First-principles data

Q: What does HSE06-D3(BJ)//r2SCAN+rVV10 give for the reaction [C4H7O2]* + HfCl4 → Cl* + [C4H7O2]HfCl3 at a full inhibitor layer of butanoic acid (bound by nPrCOOH + NH2* → C4H7O2* + NH3; 4.3 per nm²) on a-Si<sub>3</sub>N<sub>4</sub> with 4.3 NH<sub>2</sub>/nm² and 4.3 NH/nm² (1.16 nm² periodic slab model) (remark: not checked against measurements; its edge-sharing tetrahedra may be unusually reactive; one patch of a glass that a learned potential made; the separated products may be too high; the slab has a lower form)?
A: The energy of the separated products relative to the separated reactants is 0.16 eV.

Q: What does rev-vdW-DF2 give for SiH<sub>3</sub>CH<sub>3</sub>(a) → CH<sub>3</sub>(a) + SiH<sub>3</sub>(a), CoSi(100), Co/Si termination (remark: not checked against measurements)?
A: The reaction energy E<sub>rxn</sub>, non-interacting separate adsorbates is -0.07 eV.

Task: estimate the optB88-vdW//rev-vdW-DF2 result for CH<sub>2</sub>CNCH<sub>2</sub>* dissociation to CH<sub>2</sub>NC* + CH<sub>2</sub>* on CoSi<sub>2</sub>(111)-Si (remark: not checked against measurements).
Answer: reaction energy E<sub>rxn</sub>, non-interacting separate adsorbates 0.12 eV

Q: What does RPBE//rev-vdW-DF2 give for N<sub>2</sub>H<sub>4</sub>* → 2 NH<sub>2</sub>* on Br-precovered Mo(110) (6.2 Br/nm²) (periodic surface cell of 1.12 square nanometres) (remark: not checked against measurements)?
A: The reaction energy E<sub>rxn</sub>, non-interacting separate adsorbates is -2.48 eV.

Task: estimate the optB88-vdW//rev-vdW-DF2 result for the reaction ScCp2Cl* + H* → ScCp2* + HCl* on Al/Sc-terminated Al3Sc(111) (remark: this method puts whole depositions too far uphill).
Answer: reaction energy E<sub>rxn</sub>, non-interacting separate adsorbates 1.98 eV

Task: estimate the r2SCAN+rVV10//rev-vdW-DF2 result for CHNH<sub>2</sub>* → NH<sub>2</sub>* + CH* over the Si-terminated (011) facet of PtSi (b < a < c) (remark: not checked against measurements; the surface itself rearranges).
Answer: reaction energy E<sub>rxn</sub>, non-interacting separate adsorbates -0.27 eV

Task: estimate the optB88-vdW//r2SCAN+rVV10 result for the reaction O-H* + Hf(NMe2)4 → O-Hf(NMe2)3* + HNMe2 (Hf(NMe2)4 = tetrakis(dimethylamido)hafnium) at a full inhibitor layer of bis(dimethylamino)dimethylsilane (bound by SiMe2(NMe2)2 + H* → SiC4H12N* + C2H7N; 2.0 per nm²) on non-crystalline TiO<sub>2</sub> with 4.1 surface OH groups per square nanometer (1.46 nm² periodic slab model) (remark: not checked against measurements; one patch of a glass that a learned potential made).
Answer: energy of the adsorbed products relative to the separated reactants -1.86 eV and energy of the separated products relative to the separated reactants -1.23 eV

Q: What does RPBE//r2SCAN+rVV10 give for the reaction N-H* + Ru(EtCp)2 → N-Ru(EtCp)* + EtCpH (Ru(EtCp)2 = bis(ethylcyclopentadienyl)ruthenium) on TiN(111) with NH adsorbed at full coverage in the would-be N positions of the next layer (0.93 nm² periodic slab model) (remark: not checked against measurements; the gaseous product is hardly bound there)?
A: The energy of the adsorbed products relative to the separated reactants is 2.80 eV.